[ωB97M-V//ωB97X-D3(BJ)] gas-phase dissociation GaMe2(NSi2H6) → GaMe(NSi2H6) + CH3 (remark: not checked against measurements): 0 K bond dissociation energy = 3.27 eV
[transition-state theory on optB88-vdW//r²SCAN+rVV10] a-Si3N4 surface bearing 4.3 NH2 groups and 4.3 NH groups per nm², reaction [C5H7O2]* + Ru(EtCp)2 → EtCp* + [C5H7O2]Ru(EtCp) (Ru(EtCp)2 = bis(ethylcyclopentadienyl)ruthenium) at a full inhibitor layer of acetylacetone (enol) (bound by Hacac + NH2* → C5H7O2* + NH3; 3.4 per nm²), A = 1.16 nm², P = 10 Pa (remark: not checked against measurements; from a constrained structure, not a true saddle; its edge-sharing tetrahedra may be unusually reactive; one patch of a glass that a learned potential made; the final products' energy is unknown; the slab has a lower form; with estimated vibrations): lg(r_net / s⁻¹) per site, competing pathways excluded, T = 150 °C = -80.1, lg(r_net / s⁻¹) per site, competing pathways excluded, T = 250 °C = -65.0, lg(r_net / s⁻¹) per site, competing pathways excluded, T = 350 °C = -54.8
[LDA] Zn and Zr co-doped wurtzite AlN (8.33% and 8.33% of cation sites, respectively), (0001)-oriented film at +3% biaxial strain, single Al40Zn4Zr4N48 special quasirandom structure (remark: the same calculation in r2SCAN+rVV10 missed its lab check): piezoelectric coupling coefficient kt^2 = 23.0 %
[HSE06] ZB InP, Ga incorporated on the P sublattice, total magnetic moment 0 μB for q = +4 and 1 μB for q = +3, metastable configuration at q = +3 (remark: it has rearranged away from the named sites; one charge is never the lowest (negative U); other motions may carry the capture; such barriers missed their lab check, and real ones can be far lower): nonradiative electron capture barrier in the Marcus approximation, charge state +4 before capture = 0.52 eV
[scalar-relativistic r²SCAN] isolated neutral Cl–Rb atom pair, best candidate found for the electronic ground state: energy separation of the two lowest-lying electronic configurations found at an internuclear distance of 0.45 Å = 0.77 eV, energy separation of the two lowest-lying electronic configurations found at an internuclear distance of 0.6 Å = 0.52 eV, energy separation of the two lowest-lying electronic configurations found at an internuclear distance of 0.7 Å = 0.01 eV, energy separation of the two lowest-lying electronic configurations found at an internuclear distance of 0.8 Å = 0.76 eV, energy separation of the two lowest-lying electronic configurations found at an internuclear distance of 0.9 Å = 0.62 eV, energy separation of the two lowest-lying electronic configurations found at an internuclear distance of 1 Å = 0.09 eV
[PBEsol] wurtzite-structure AlN alloyed with La at 25% cation-site occupancy, La atoms filling entire columns along c, relaxed lattice, Al36La12N48 simulation cell, single ferroelectric domain (remark: not checked against measurements): piezoelectric modulus e33 = 0.93 C/m², piezoelectric modulus e31 = -0.44 C/m², piezoelectric modulus e15 = -0.55 C/m², effective thin-film piezoelectric coefficient e31,f = -0.69 C/m²
[HSE06 on r²SCAN+rVV10 geometries] Mg-doped tetragonal (P42/nmc) HfO2 with Mg on 3.12% of cation sites and compensating vacancies on 1.56% of O sites, coherent with the (001) plane of the polar phase at -2% biaxial strain, in its own most stable orientation, one SQS supercell (Hf31MgO63) (remark: the same calculation in r2SCAN+rVV10 missed its lab check): film energy relative to the polar orthorhombic phase (Pca2_1) film = 42.0 meV per formula unit
[RPBE//rev-vdW-DF2] reaction cyclo[C(CH3)CH2CH2CHCH]* → MeCpH* + H* on Pt(111), MeCpH: 1-methylcyclopentadiene (remark: not checked against measurements): reaction energy E_rxn, non-interacting separate adsorbates = -0.08 eV
[r²SCAN] B-doped zinc-blende AlN (12.5% of cations replaced), 0 GPa, Al42B6N48 quasirandom supercell, single configuration (remark: not checked against measurements): E − Ewz = 39.8 meV per formula unit
[transition-state theory on r²SCAN+rVV10] bare TiN(100), reaction Ru(PhEt)(Et-chd) → Ru(PhEt)* + Et-chd* (Ru(PhEt)(Et-chd) = (1-ethyl-1,4-cyclohexadiene)(ethylbenzene)ruthenium) at a full inhibitor layer of 3-hexyne (bound by hexyne → C6H9* + ½ H2; 2.8 per nm²), less one molecule per cell,, 1.78 nm² cell, gas at 10 Pa (remark: not checked against measurements; a spectator ligand has slipped on or left its metal; from a constrained structure, not a true saddle; with estimated vibrations): activation energy of the reaction from the adsorbed state, from the local Arrhenius slope at 250 °C = 2.20 eV, log₁₀ of the Arrhenius prefactor for the surface reaction starting from the adsorbed state, in s⁻¹, at 250 °C = 13.9, decadic logarithm of the rate coefficient in s⁻¹ for reaction out of the adsorbed state at 250 °C = -7.3, log10 of the back-reaction rate constant in s⁻¹ at 250 °C = -12.4, log10 of the reaction probability per surface collision at 250 °C = -17.4
[r²SCAN] amorphous ternary oxide containing gallium and zinc in a mole ratio of 5 to 1, Ga atom (bonded to 5 O; 3.77 Å from the defect) at interstitial H (charge -1; as H on metal; nearest metals Ga at 1.5 Å, Ga at 2.0 Å, Ga at 3.2 Å, Zn at 3.3 Å and Ga at 3.6 Å) (remark: not checked against measurements; a learned potential made the glass; usually not the lowest form at this charge; includes a lasting rearrangement of the glass; without the cell's charged background, about 0.2 eV higher per unit of positive charge; with the core hole its sign may differ): initial-state chemical shift of the Ga 1s binding energy from its mean in the defect-free film = 0.15 eV, initial-state ΔBE(Ga 1s) vs. the same atom without the defect = -0.36 eV
[TASK] V_O near the a-Al2O3/a-InGa3Zn2O8 interface, site in the amorphous InGa3Zn2O8 film, 2.8 Å off interface 2, bonds to 3 gallium and 1 zinc (remark: one site in one model; one charge is only metastable; the glass itself may hold the carrier; a lower structure may be missing; the same calculation in HSE06 missed its lab check): +2/+1 trap level above the valence band edge of amorphous InGa3Zn2O8 = 2.86 eV
[PBE0-D3(BJ)] gaseous BiH2(OMe): d(Bi-H), centre to ligand = 1.802 angstrom, d(Bi-O), centre to ligand = 2.064 angstrom, intrinsic atomic orbital charge on the central Bi = 0.73 e, Bader charge of the central Bi atom = 1.20 e
[r²SCAN] amorphous oxide with a metal composition of In:Ga:Zn = 1:4:1, O atom (neighbours Ga at 1.82 Å (which has 3 O), Ga at 1.86 Å (5 O), In at 2.11 Å (6 O); 3.04 Å from the defect) at an O vacancy (charge +1; the missing O was bonded to 1 Ga and 2 Zn; nearest metals Ga at 1.8 Å, Zn at 2.0 Å, Zn at 2.3 Å, Ga at 3.2 Å and Ga at 3.5 Å) (remark: not checked against measurements; a learned potential made the glass; this form is never the stable one in HSE06): isotropic hyperfine interaction constant of the ¹⁷O nucleus = -45.2 MHz, smallest-magnitude ¹⁷O A-tensor principal component = -38.4 MHz, intermediate-magnitude principal component of the oxygen-17 hyperfine interaction = -39.0 MHz, largest-magnitude ¹⁷O A-tensor principal component = -58.1 MHz
[r²SCAN+rVV10] amorphous HfO2 with 6.7 OH/nm², full inhibitor layer of 1,2,4-triazole (bound by triazole + OH* → C2H2N3* + H2O), supercell area 1.19 nm², surface density 4.2 molecules per nm² (remark: one patch of a glass that a learned potential made): average N-Hf bond length to the surface = 2.35 angstrom, mean Q_Bader of a molecule's largest adsorbed fragment = -0.71 e, Δμ per cell vs. the uninhibited surface (positive for positive end outward) = -0.73 e Å
[B2GP-PLYP-D3(BJ)//ωB97X-D3(BJ)] gas-phase dissociative ionization e⁻ + RhCp(C2Me2) → Rh(C2Me2) + Cp⁺ + 2 e⁻, C2Me2: 2-butyne (remark: not checked against measurements): 0 K thermochemical limit for the reaction = 12.29 eV
[RPBE on rescaled PBEsol geometries] Ni (Fm-3m), cadmium as a solute on the (100) face, Cd embedded in the topmost layer midway between steps, replacing one Ni, Cd–Cd spacing 7.3 Å parallel to the steps, which run along [011] between 11.0 Å terraces on non-reconstructed vicinal (9 -1 1): μ(Cd) = 0.0 Bohr magnetons
[scalar-relativistic r²SCAN] isolated neutral Cu–I atom pair, lowest-lying state found, unrestricted orbitals: ⟨S²⟩(R = 0.7 Å) = 0.55, ⟨S²⟩(R = 0.8 Å) = 0.00, ⟨S²⟩(R = 0.9 Å) = 0.00, ⟨S²⟩(R = 1 Å) = 0.00, ⟨S²⟩(R = 1.1 Å) = 0.00, ⟨S²⟩(R = 1.2 Å) = 0.00
[PBE0-D3(BJ)//ωB97X-D3(BJ)] gas-phase dissociative ionization e⁻ + Ta(NEt)Cl3 → TaCl3⁺ + NEt + 2 e⁻ (remark: not checked against measurements): 0 K thermochemical limit for the reaction = 13.59 eV
[ωB97X-D3(BJ)] gaseous Zr(OEt)2, name: diethoxozirconium (remark: a ground state's spin is unsure): distance from central Zr to ligand O = 1.903 angstrom, angle subtended at Zr by two O atoms = 126 deg
[optB88-vdW//r²SCAN+rVV10] amorphous SiO2 with 4.1 OH/nm², reaction [C2F3O2]* + HfCl4 → Cl* + [C2F3O2]HfCl3 at a full inhibitor layer of CF3COOH (bound by CF3COOH + OH* → C2O2F3* + H2O; 3.4 per nm²), less one molecule per cell,, simulation cell cross-section 1.45 nm² (remark: not checked against measurements; one patch of a glass that a learned potential made; the slab has a lower form): energy of the transition state with respect to the separated reactants = 0.28 eV, energy barrier with respect to the adsorbed state = 1.18 eV, adsorbed-product state energy with respect to the isolated reactants = -0.43 eV, energy of the separated products relative to the separated reactants = 0.37 eV
[LAK on r²SCAN geometries] heavily Ga-doped 4H-SiC (P6_3mc) with 2.08% substitution on the C sublattice (1.0×10²¹ cm⁻³), neutral dopant in a periodic supercell, hexagonal site with 4 Si neighbors, undoped r2SCAN lattice parameters, 3m site symmetry, without SOC (remark: not checked against measurements; another form is close in energy, and other methods may prefer it; the valence band edge is ill-defined): energy shift on doping of the lowest component of the split valence band maximum in the majority-spin channel = -0.216 eV, spectral weight of the lowest majority-spin VBM-derived level = 67 %, doping-induced energy shift of the second-lowest VBM sublevel, majority spin = 0.809 eV, host VBM character of the second-lowest VBM-derived majority-spin level = 27 %
[scalar-relativistic CCSD(T)] isolated neutral Ge–Hf atom pair, vs. Ecm, classical scattering on the repulsive part of V(r), lowest state found (remark: not checked against measurements; less sure, as one determinant describes the pair poorly): elastic momentum-transfer cross section Qm at 100 eV = 4.57 Å²
[r²SCAN-D4//ωB97X-D3(BJ)] gas-phase dissociation BMe3(NMe3) → BMe3 + NMe3 (remark: not checked against measurements): 0 K bond dissociation energy = 0.60 eV
[HSE06] InGaZnO4 (P2/m), F on O's site next to interstitial F, Ga and Zn ordered in rows, charge +2, spin 1, on the O site with 2 Ga and 2 Zn at a mean 1.99 Å, about C1 symmetry, nucleus: Ga with 5 O at 1.87 to 2.07 Å, 1.94 Å from the atom with the most spin (remark: the defect's images may have set the spin's place; the isotropic part lacks core polarization): Fermi contact term for ⁶⁹Ga = -35.9 MHz, ⁶⁹Ga anisotropic hyperfine parameter b (A∥ = a + 2b) = 0.41 MHz
[ωB97M-V/SMD//B3LYP-D4] aqueous cleavage of the Si-N bond of Si(NH2)2(OH)-NHSiH3 (a cluster model of silicon nitride) by water (helped by NH4⁺), with 3 extra explicit water molecules and 1 M etchant, via an associative route (remark: this method missed its lab check): electronic energy of INT3 (adduct) relative to the separated reactants = -64.8 kJ mol⁻¹, TS4 electronic energy relative to infinitely separated reactants (Si-N bond scission) = -56.4 kJ mol⁻¹, Eel(product complex) − Eel(separated reactants) = -129.8 kJ mol⁻¹
[ωB97M-V//PBE0-D3(BJ)] gas-phase reaction HfCl4(thf) → HfCl4 + THF, thf: tetrahydrofuran (remark: not checked against measurements): bond dissociation enthalpy (BDE) at 298 K = 93.6 kJ mol⁻¹, Gibbs free energy of reaction at 298 K and 1 bar = 46 kJ mol⁻¹, Gibbs free energy of reaction at 500 K and 1 bar = 13 kJ mol⁻¹, Gibbs free energy of reaction at 700 K and 1 bar = -19 kJ mol⁻¹
[RPBE//r²SCAN+rVV10] Si0.5Ge0.5(100) with coadsorbed OH (on every dimer Si) and H (on every dimer Ge) in an alternating-side pattern along the row, etch step (*Ge)2(*GeH)Si(OH) + HCl(g) → (*Ge)2(*GeH)SiCl + H2O(g) (HCl replacing OH), Si site with initial bond lengths Si-O 1.66 Å and Si-Ge 2.39, 2.39, 2.46 Å, breaking the 1.66 Å bond, 1.22 nm² cell (remark: not checked against measurements; one random arrangement of the alloy): pre-reaction adsorption energy (negative = favorable) = -0.12 eV, energy of the separated products relative to the separated reactants = -0.22 eV, final-state energy relative to the separated reactants (products still adsorbed) = -0.17 eV, E_des of the gaseous product = -0.05 eV
[r²SCAN] amorphous ternary oxide containing gallium and zinc in a mole ratio of 1 to 1, O atom (bonded to 1 Ga and 3 Zn; 3.01 Å from the defect) at an O vacancy holding one H (charge +1; as H on metal; the missing O was bonded to 1 Ga and 3 Zn; nearest metals Zn at 1.7 Å, Zn at 1.8 Å, Zn at 2.6 Å, Ga at 3.2 Å and Ga at 3.2 Å) (remark: such values missed their lab check; a learned potential made the glass; includes a lasting rearrangement of the glass): ¹⁷O NMR quadrupolar coupling parameter C_Q = -2.14 MHz, ηQ = 0.14
[r²SCAN] amorphous ternary oxide containing indium and gallium in a mole ratio of 1 to 5, O atom (bonded to 2 In and 1 Ga; 2.74 Å from the defect) at an O vacancy holding one H (charge +1; as H on metal; the missing O was bonded to 3 Ga; nearest metals Ga at 1.8 Å, Ga at 1.8 Å, Ga at 2.2 Å, Ga at 3.5 Å and Ga at 3.9 Å) (remark: not checked against measurements; a learned potential made the glass; without the cell's charged background, about 0.2 eV higher per unit of positive charge; with the core hole its sign may differ): initial-state chemical shift of the O 1s binding energy from its mean in the defect-free film = 0.23 eV, initial-state ΔBE(O 1s) vs. the same atom without the defect = 0.36 eV
[ωB97M-V with measured sublimation enthalpies and rev-vdW-DF2's formation energy of the solid] the reaction Ni(dmap)2(g) + 2 SiH3Cl(g) → NiSi(s) + 2 CH3N(CH3)CH2C(CH3)O(g) + SiCl2(g) + 4 H2(g), dmap: 1-dimethylamino-2-propoxide (remark: this method missed its lab check): ΔH_rxn(298 K) = 0.87 eV
[ωB97M(2) with measured sublimation enthalpies and rev-vdW-DF2's formation energy of the solid] reaction Ru(EtCp)2(g) + 1/2 [AlH(CH3)2]3(g) → RuAl(s) + 1/2 Al(CH3)3(g) + 2 cyclo[C(CHCH3)CHCHCHCH](g) + H2(g) + 3/2 CH4(g) (remark: the same calculation in ωB97M-V missed its lab check): ΔH_rxn(298 K) = 1.75 eV